Calculated properties

bare, unpassivated amorphous Al2O3, C atom (in C2H5O; bonded to 3 H and C) of reacted EtOH (split into C2H5O (on Al) and H (on O)), adsorbate coverage of 0.90 per nm² | PBEsol ΔSCF on r2SCAN+rVV10 geometries (remark: not checked against measurements; one small patch, and a learned potential made the glass; other products may be lower) | core-level C 1s binding-energy shift (relative to C bonded to 3 H and C in gaseous EtOH) -0.83 eV
zinc-blende GaAs (F-43m), Rh on Ga's site, net spin 2 μB at charge 0 and 3 μB at charge -1 | HSE06 hybrid DFT (remark: the spin is unsure) | mass-weighted displacement ΔQ between the charge states (0/-1) 2.50 amu^½ Å | largest displacement of an atom between the charge states (0/-1) 0.11 Å
amorphous In-Ga-Zn oxide (In:Ga:Zn = 5:1:6), Ga atom (bonded to 4 O at 1.82 to 1.94 Å), defect-free, quenched sample 5 | HSE06 on r2SCAN geometries (remark: such values missed their lab check; a learned potential made the glass) | quadrupole coupling C_Q of ⁷¹Ga 23.3 MHz
4H-silicon carbide (P63mc), P_Si–As_Si center, ground-state structure at each charge state q | r2SCAN meta-GGA (remark: the pair may not be bound; its two charges lie on unlike sites or axes; not checked against measurements) | transition level above valence band (+2/0) 2.34 eV | pressure coefficient of the transition level's height above the valence band (+2/0) 18 meV/GPa | pressure coefficient of the transition level's depth below the conduction band (+2/0) -16 meV/GPa
GaN(0001) with adsorbed H, reaction SiH2Cl2(g) + H* → SiH2Cl* + HCl(g) (exchange with a surface group; the molecule's Cl atom bonds to the surface group's H atom, and the rest of the molecule stays on the surface) at a surface Ga atom, fractional H surface coverage 0.75, slab supercell with 1.05 nm² surface area per side | r2SCAN+rVV10 (remark: not checked against measurements) | activation barrier (from an intermediate) 1.06 eV | transition-state energy (relative to the separated reactants) 0.17 eV | reverse barrier (from an intermediate) 0.63 eV | overall barrier (largest rise from any state to a later one, desorption included) 1.63 eV
In-Zn-O in the amorphous phase (In:Zn at. ratio 2:1), In atom (bonded to 4 O at 2.00 to 2.14 Å), quenched structure 7, no defects | r2SCAN meta-GGA (remark: such values missed their lab check, which had only other elements; a learned potential made the glass) | quadrupole coupling C_Q of ¹¹⁵In -352 MHz | field-gradient asymmetry η 0.50
amorphous Nb2O5, reaction Nb-O + NH3 → Nb-NH2 + H-O of one molecule with one Nb-O bond, at one 1.86 Å bond picked for a low product, with the attacked Nb bonded to 5 O, and the leaving O to 2 Nb at an angle of 110° to the bond, in the product | r2SCAN+rVV10 (remark: a learned potential made the glass; other bonds change too; the attacked bond doesn't fully break) | distance from the attacked Nb to the leaving O 2.10 Å | distance from the attacked Nb to the molecule's N 2.15 Å | distance from the molecule's N to the transferred H 3.52 Å | distance from the leaving O to the transferred H 0.97 Å
one Zr atom on free-standing monolayer 1H-MoSe2 with O in place of one Se of the upper face | r2SCAN+rVV10 (remark: this method missed its lab check; a lower state that displaces an atom of the sheet isn't counted) | binding energy (at its deepest site, against the free atom, positive if bound) 4.18 eV | energy relative to bulk Zr (at its deepest site) 1.78 eV | energy relative to an adatom on the pristine sheet (at its deepest site) -1.80 eV
monoclinic zirconium dioxide, point defect N_i, M_tot = 0 μ_B at q = +3, M_tot = 1 μ_B at q = +2 | DD-r2SCAN (remark: the host also self-traps holes; such barriers missed their lab check, and real ones can be far lower) | classical capture barrier from the configuration-coordinate curves (hole capture at charge +2) 0.00 eV | Marcus capture barrier (hole capture at charge +2) 0.00 eV
bimolecular gas-phase insertion step SiF2 + B(CH3)3 → CH3B(CH3)SiF2CH3 | ωB97X-D3(BJ) | B-C distance (reacting bond in the first reactant) 1.58 Å | B-C Mayer bond order (reacting bond in the first reactant) 1.19 | Hirshfeld charge on the B in the first reactant 0.20 e
ZrC (Fm-3m), Sc migration by the vacancy mechanism, on Zr's site, paired with a vacancy of Zr, rich limits set by the pure elements or spontaneous vacancies, ignoring other compounds | RPBE on r2SCAN geometries (remark: the same calculation in r2SCAN missed its lab check; a lower path may be missing; diffusion in real samples may be far faster) | activation energy of diffusion with equilibrium vacancies (Zr-rich) 10.97 eV | activation energy of diffusion with equilibrium vacancies (C-rich) 10.10 eV
the gas-phase abstraction Ti(CH3)Cl3 + NH2 → Ti(CH2)Cl3 + NH3 | r2SCAN-D4//ωB97X-D3(BJ) (remark: the same calculation in ωB97M-V missed its lab check on transition metals' reaction enthalpies) | reaction enthalpy at 298 K -32.1 kJ/mol
atomic Al adlayer on Rh(100), surface cell area 1.16 nm² | RPBE//rev-vdW-DF2 (remark: not checked against measurements) | mean formation energy per adsorbate (0.9 per nm², against Al(s)) -1.43 eV | mean formation energy per adsorbate (3.4 per nm², against Al(s)) -1.43 eV | mean formation energy per adsorbate (5.2 per nm², against Al(s)) -1.41 eV | mean formation energy per adsorbate (6.9 per nm², against Al(s)) -1.41 eV | mean formation energy per adsorbate (8.6 per nm², against Al(s)) -1.39 eV | mean formation energy per adsorbate (10.3 per nm², against Al(s)) -1.35 eV
third transition state in the aqueous cleavage of the Si-N bond of SiF2-NH in the ring SiF2NH(SiH2NH) (a cluster model of silicon nitride) by water (helped by H3PO4), 3 further explicit waters, etchant at 1 mol/L, associative path; at this point: Si-O forms | B3LYP-D4/C-PCM | Si-N distance (bond to the leaving group) 1.744 Å | magnitude of the imaginary frequency 97 cm-1 | Si-O distance (forming bond) 2.659 Å | angle between the forming bond and the bond to the leaving group 80 degrees
hydroxylated wurtzite ZnO(0001) with a bridging OH density of 5.6 × 10¹⁴ cm⁻², surface O atom (bonded to H and 2 Zn; accepting an H bond from O; 0.1 Å above the adsorbate-free surface's top heavy atom; one of 2 alike) beside intact adsorbed HfCp(NMe2)3, adsorbate coverage of 0.92 per nm² | r2SCAN+rVV10 (remark: the slab has an unscreened polarization field; partly dissociated, with a bond stretched by over 18%; a bond of the surface opens) | bond length O-H 0.96 Å | shortest bond length O-Zn 2.03 Å | longest bond length O-Zn 2.08 Å | hydrogen-bond length from H to its acceptor (accepted from O) 1.93 Å
bixbyite In2O3 (Ia-3), C on O's site next to Ga on In's site, charge +2, C1 symmetry, local vibrational mode: the highest of 3 found about its light atoms, an asymmetric O-C-O stretch | r2SCAN meta-GGA (remark: its lab check passed, but had no case like this) | harmonic wavenumber 1432 cm-1 | harmonic wavenumber (¹³C in place of ¹²C at the defect's C) 1393 cm-1
CH3CH(CH)N* dissociation to CH3C(CH)N* + H* on the CoSi2(110) surface exposing both Co and Si | harmonic transition-state theory on RPBE//rev-vdW-DF2 | log10 of the forward rate constant in s⁻¹ (200 °C) 7.5 | log10 of the forward rate constant in s⁻¹ (300 °C) 8.5 | log10 of the forward rate constant in s⁻¹ (400 °C) 9.3 | log10 of the backward rate constant in s⁻¹ (300 °C, per site at unit coverages) 6.9
reaction [InI(H2O)5]²⁺(aq) + I⁻(aq) ⇌ [InI2(H2O)4]⁺(aq) + H2O | PBE0-D3(BJ)/SMD//B3LYP-D4 with 12 explicit outer waters (remark: the same calculation in ωB97M-V/SMD missed its lab check; the method's mean absolute error on like measurements is 3.3 log units) | log10 of the binding constant at 25 °C 0.6
Cu2O (Pn-3m), Cl on O's site next to N on O's site, in its lowest form at each charge | HSEsol (remark: not checked against measurements) | transition level above valence band (+1/0) 0.11 eV | pressure coefficient of the transition level's height above the valence band (+1/0) -1 meV/GPa | pressure coefficient of the transition level's depth below the conduction band (+1/0) 24 meV/GPa
lone Br atom on free-standing graphene with a 90°-rotated C-C bond (Stone-Wales defect) | RPBE-D3(0) on r2SCAN+rVV10 geometries (remark: r2SCAN+rVV10 missed the one such barrier measured; bonds of the sheet break open; partly strain, at r2SCAN+rVV10's lattice constant) | energy relative to the free atom (at the transition state for passing through) 6.62 eV | energy relative to ½ Br2 (at the transition state for passing through) 7.74 eV | energy relative to an adatom on the pristine sheet (at the transition state for passing through) 7.42 eV
beta-silicon nitride (P63/m), Hf_Si–C_Si center, ground-state structure at each charge state q | HSE06 hybrid DFT (remark: the supercell may bias an open shell's anisotropy; not checked against measurements) | transition level above the valence band top at a hydrostatic volume change of -1.5% (0/-1) 3.535 eV | transition level above the valence band top at a hydrostatic volume change of +1.5% (0/-1) 3.475 eV | transition level above the valence band top at -2% biaxial strain in the (001) plane (0/-1) 3.546 eV | transition level above the valence band top at +2% biaxial strain in the (001) plane (0/-1) 3.473 eV | transition level above the valence band top at -1% strain under uniaxial stress along [100] in the most favourable orientation (0/-1) 3.484 eV | transition level above the valence band top at +1% strain under uniaxial stress along [100] in the most favourable orientation (0/-1) 3.459 eV
cobalt aluminide (Pm-3m), compression ∥ [111], all other σij = 0 | r2SCAN meta-GGA | transverse strain (along [1-10], at 0.8% compressive strain) 0.1 % | transverse strain (along [1-10], at 2% compressive strain) 0.4 % | transverse strain (along [1-10], at 4% compressive strain) 0.7 % | transverse strain (along [1-10], at 6% compressive strain) 1.1 % | transverse strain (along [1-10], at 8% compressive strain) 1.4 % | transverse strain (along [1-10], at 10% compressive strain) 1.8 %
In-Ga-O in the amorphous phase (In:Ga at. ratio 1:2), Ga atom (bonded to 4 O at 1.83 to 1.91 Å), quenched structure 8, no defects | HSE06 on r2SCAN geometries (remark: such values missed their lab check; a learned potential made the glass) | quadrupole coupling C_Q of ⁷¹Ga 16.5 MHz
reaction Mo(CH2CHCH2)Cp(CO)2* → Mo(cyclo[CCHCHCHCH])(CH2CHCH2)(CO)2* + H* on Mo(321) precovered with 10.8 NH per nm², surface cell area 1.67 nm² | r2SCAN+rVV10//rev-vdW-DF2 (remark: the same calculation in rev-vdW-DF2 missed its lab check on clean surfaces' barriers; an adsorbed state may be short-lived; it may split as it lands; the barrier may be far too high, as the top wasn't joined to the reactant; no saddle, as the path falls straight to the products) | energy of the proposed path's top above the adsorbed reactant 0.59 eV
Ga2O3 in the amorphous phase, O atom (of a hydroxyl; neighbours Ga at 2.05 Å (which has 6 O), Ga at 2.12 Å (5 O), Ga at 2.19 Å (5 O); H at 0.979 Å; 0.98 Å from the defect) at interstitial H (charge +1; as a hydroxyl; nearest metals Ga at 2.5 Å, Ga at 2.5 Å, Ga at 2.6 Å, Ga at 2.8 Å and Ga at 2.8 Å) | r2SCAN with a full core hole (remark: such values missed their lab check; a learned potential made the glass) | shift of the onset of the O K-edge absorption (relative to the same atom without the defect) 1.27 eV | shift of the centroid of the O K-edge absorption (relative to the same atom without the defect) 0.53 eV
pristine Ag(111), band of the symmetric C-H stretch of CH3 bonded to Si (3 modes per cell) at the reacting site after the step SiMe3(NMe2) → SiMe3* + NMe2*, cell area 1.2 nm² | r2SCAN+rVV10 (remark: the product may have lower forms) | mean length of the stretching bonds 1.097 Å | Cartesian force constant between the bond's two atoms (along the bond) 29.3 eV/Å²
Se-doped 2H-MoTe2 (P63/mmc) with 1% of Te sites substituted (2.6×10²⁰ cm⁻³), bulk layered compound, periodic impurities in the neutral charge state, lattice vectors from r2SCAN+rVV10 before doping, SOC off | LAK on r2SCAN+rVV10 geometries (remark: not checked against measurements) | energy of the conduction valley at K relative to the band edge (undoped host) 0.171 eV | change on doping in the energy of the conduction valley at K relative to the band edge -0.010 eV | depth of the valence valley at K below the valence band edge (undoped host) 0.025 eV | change on doping in the depth of the valence valley at K below the valence band edge 0.007 eV
Ga-Zn-O in the amorphous phase (Ga:Zn at. ratio 1:1), O atom (bonded to 2 Ga and 2 Zn; 2.98 Å from the defect) at interstitial H (charge -1; as H on metal; nearest metals Zn at 1.6 Å, Zn at 1.7 Å, Ga at 3.2 Å, Ga at 3.2 Å and Ga at 3.5 Å) | r2SCAN meta-GGA (remark: such values missed their lab check; a learned potential made the glass; usually not the lowest form at this charge; includes a lasting rearrangement of the glass) | quadrupole coupling C_Q of ¹⁷O -2.47 MHz | field-gradient asymmetry η 0.56
aluminum nitride, Sc_Al–Li_Al center, charge +1, spin 3/2, about Cs symmetry, nucleus: Sc with 4 N at 2.03 to 2.08 Å, part of the defect, 3.02 Å from the atom with the most spin | DD-PBE0 on HSE06 geometries (remark: not checked against measurements) | quadrupole coupling eQVzz/h of ⁴⁵Sc -10.7 MHz
gaseous GaMe2(dmp), name: (3-dimethylaminopropyl)dimethylgallium | G0W0@ωB97X-D3(BJ)//ωB97X-D3(BJ) | binding energy of occupied level 1 (counted from the highest, with levels of like energy grouped) 8.6 eV
fluorosilicate glass (SiOF) with 7% F (modelled as Si36F8O68), reaction Si-O + HBr → Si-Br + H-O of one molecule with one Si-O bond, at one 1.63 Å bond picked for a low product, with the attacked Si bonded to 4 O, and the leaving O to 2 Si at an angle of 128° to the bond | PBE0-D3(BJ) on r2SCAN+rVV10 geometries (remark: the same calculation in r2SCAN+rVV10 missed its lab check on reaction energies; the glass is a bond-switching model) | reaction energy (from the free gas and the empty glass, negative if favourable) -0.22 eV
oxidation by HO2⁻(aq) of the Si-C bond of the Si(OH)F2-CH3 cluster, a model of low-k organosilicate, stepwise oxidation mechanism, 3 additional explicit waters, etchant concentration 1 mol/L | PBE0-D3(BJ)/SMD//B3LYP-D4 (remark: this method missed its lab check; the change with temperature is unreliable) | log10 of the Eyring rate per bond in s⁻¹ (80 °C, 1 mol/L of etchant) -2.1